formula & symmetry & theory & remark & result \\
\hline
AgGaCl$_{4}$ & I$\bar{4}$, tetragonal & r2SCAN with spin–orbit coupling & - & r2SCAN gap with the coupling 3.66 eV \\
BaMnSn$_{2}$F$_{8}$ & P$\bar{1}$, triclinic & r2SCAN+U+rVV10 & - & shear modulus 12.7 GPa; Young's modulus 33.9 GPa; Poisson ratio 0.34; density 5.18 g/cm³; hydrostatic bulk modulus 33.8 GPa; universal anisotropy index 6.6 \\
AuCu3-type LuPd$_{3}$ & - & r2SCAN & - & states at the Fermi level 0.50 per eV per atom \\
La$_{6}$Ir$_{3}$Se & P2$_{1}$/m, monoclinic & r2SCAN & - & field gradient Vzz (Se) 2.52 ×10²¹ V/m²; field gradient's asymmetry (Se) 0.92 \\
Na$_{3}$Ag$_{2}$IrO$_{6}$ & C2/m, monoclinic & r2SCAN & - & nearest neighbours (Ir–O) 1.94 Å; nearest neighbours (Na–O) 2.27 Å; nearest neighbours (Ag–O) 2.28 Å \\
ZrCu$_{2}$Al$_{5}$ & I4/mmm, tetragonal & r2SCAN & - & mean interband ε2 from 800 to 2500 nm 28 \\
Sr$_{4}$RhNbO$_{8}$ & Cmmm, orthorhombic & r2SCAN shifted to the HSE06 gap & - & refractive index at 589 nm (along a) 2.19; refractive index at 589 nm (along b) 2.12; refractive index at 589 nm (along c) 2.19 \\
Y$_{2}$Pt$_{6}$Si & C2/m, monoclinic & r2SCAN & - & elastic constant (C46) 0.0 GPa \\
BaIn$_{2}$P$_{2}$ & R$\bar{3}$m, rhombohedral & r2SCAN+rVV10 & - & electron mass (in the ab plane) 0.23 m_e; electron mass (along c) 0.19 m_e \\
GdAuO$_{3}$ & Pbcm, orthorhombic & r2SCAN & - & energy above hull 0.0 meV/atom; cohesive energy 5.23 eV/atom; density 9.70 g/cm³; formation energy with spin-orbit coupling -2.054 eV/atom \\
tetragonal AgI & - & r2SCAN with spin–orbit coupling & - & valence spin splitting 0.00 meV; valence spin splitting coefficient α 0.00 eV Å; conduction spin splitting 0.00 meV; conduction spin splitting coefficient α 0.00 eV Å \\
Cs2CoSiO4 & Cmc21 & r2SCAN+U & - & net magnetic moment 0.00 μB/atom \\
CsAg2AuBr8 & P-1 & r2SCAN+rVV10 & - & field gradient Vzz (Cs) -5.27 ×10²¹ V/m²; field gradient's asymmetry (Cs) 0.33; quadrupole coupling size (Cs) 0.437 MHz; highest NQR line (Cs) 0.093 MHz; field gradient Vzz (Ag) -7.25 ×10²¹ V/m²; field gradient's asymmetry (Ag) 0.84 \\
BaMg11 & I41/amd & r2SCAN & - & elastic constant (C11) 72.2 GPa; elastic constant (C12) 15.3 GPa; elastic constant (C13) 12.6 GPa; elastic constant (C33) 76.3 GPa; elastic constant (C44) 28.6 GPa; elastic constant (C66) 22.7 GPa \\
C$_{12}$H$_{10}$CuN$_{6}$O$_{3}$ & P$\bar{1}$, triclinic & r2SCAN+rVV10 & - & mean Bader charge (Cu) 1.12 e; mean Bader charge (C) 0.43 e; mean Bader charge (O) -1.22 e; mean Bader charge (N) -0.78 e; mean Bader charge (H) 0.21 e \\
La$_{5}$PtGe$_{2}$ & Pbam, orthorhombic & r2SCAN & - & nearest neighbours (La–Pt) 2.89 Å; nearest neighbours (La–Ge) 3.20 Å \\
BaMgZn$_{4}$Al$_{2}$ & R$\bar{3}$m, rhombohedral & r2SCAN & - & nearest neighbours (Zn–Al) 2.61 Å; nearest neighbours (Mg–Zn) 2.75 Å; nearest neighbours (Ba–Zn) 3.40 Å \\
InZrTe & P4/nmm & r2SCAN & - & field gradient Vzz (In) -12.3 ×10²¹ V/m²; field gradient's asymmetry (In) 0.00; quadrupole coupling size (In) 230 MHz; highest NQR line (In) 38.3 MHz; field gradient Vzz (Zr) -3.21 ×10²¹ V/m²; field gradient's asymmetry (Zr) 0.00 \\
RbP$_{2}$IO$_{8}$ & C2/m, monoclinic & r2SCAN & - & energy above hull 32 meV/atom; cohesive energy 4.30 eV/atom; density 3.56 g/cm³; formation energy with spin-orbit coupling -1.668 eV/atom \\
ZnIn$_{2}$Se$_{3}$S & P1, triclinic & r2SCAN+rVV10 & - & electron mass (at 4° from [1−10]) 0.15 m_e; electron mass (at 2° from [111]) 0.16 m_e; electron mass (at 10° from [11−1]) 0.20 m_e \\
Cs$_{3}$ScO$_{3}$ & P2$_{1}$/c, monoclinic & r2SCAN+rVV10 & - & formation energy -2.26 eV/atom \\
SrAg$_{2}$GeO$_{4}$ & I222, orthorhombic & r2SCAN & elastically unstable & elastic constant (C44) 14.1 GPa; elastic constant (C55) 19.4 GPa; elastic constant (C66) -4.8 GPa \\
Y$_{6}$GaS$_{4}$ & Cmcm, orthorhombic & r2SCAN & - & colour CIELAB (L*) 77; colour CIELAB (a*) -1; colour CIELAB (b*) 15; colour CIELAB (C*) 15 \\
Y$_{2}$Cu$_{2}$O$_{2}$TeSe & P4mm, tetragonal & r2SCAN & - & electrons per atom (filled shells, Te 5s) 1.7; band centre from the valence band top (filled shells, Te 5s) -11.75 eV; electrons per atom (filled shells, Te 5p) 4.8; band centre from the valence band top (filled shells, Te 5p) -3.19 eV; electrons per atom (filled shells, Se 4p) 4.9; band centre from the valence band top (filled shells, Se 4p) -4.04 eV \\
TiTaO$_{4}$ & P2$_{1}$/c, monoclinic & r2SCAN+U & - & shear modulus 106 GPa; Young's modulus 275 GPa; Poisson ratio 0.30; density 7.09 g/cm³; hydrostatic bulk modulus 225 GPa; universal anisotropy index 1.3 \\
TbCoSi & P4/nmm, tetragonal & r2SCAN & - & field gradient Vzz (Co) 3.50 ×10²¹ V/m²; field gradient's asymmetry (Co) 0.93; quadrupole coupling size (Co) 35.5 MHz; highest NQR line (Co) 6.91 MHz; field gradient Vzz (Si) 0.60 ×10²¹ V/m²; field gradient's asymmetry (Si) 0.42 \\
BaMgRhAl$_{2}$ & P4/mmm, tetragonal & r2SCAN & - & site moments (Ba) 0.12 μB; site moments (Rh) 0.16 μB \\
SrPdAgSn$_{2}$ & I$\bar{4}$m2, tetragonal & r2SCAN & - & permittivity at 633 nm (ε1) -3.6; permittivity at 633 nm (ε2) 7.9 \\
K$_{2}$NaMnF$_{6}$ & I4/mmm, tetragonal & r2SCAN+U & - & electron mass (in the ab plane) 3.4 m_e \\
KNaLaBiO$_{5}$ & P4/nmm, tetragonal & r2SCAN & - & field gradient Vzz (K) 2.30 ×10²¹ V/m²; field gradient's asymmetry (K) 0.00; quadrupole coupling size (K) 3.36 MHz; highest NQR line (K) 1.68 MHz; field gradient Vzz (Na) 0.64 ×10²¹ V/m²; field gradient's asymmetry (Na) 0.00 \\
Ti3MnN & Cmcm & r2SCAN & metallic, and in good metals electrons carry most of the heat & bulk over shear modulus 1.82; longitudinal sound speed 6.67 km/s; transverse sound speed 3.75 km/s; mean sound speed 4.17 km/s; Debye temperature 520 K; minimum lattice thermal conductivity 1.4 W/(m K) \\
Rb$_{2}$NpTa$_{3}$O$_{12}$ & R$\bar{3}$m, rhombohedral & HSE06 & - & calculated band gap 2.52 eV \\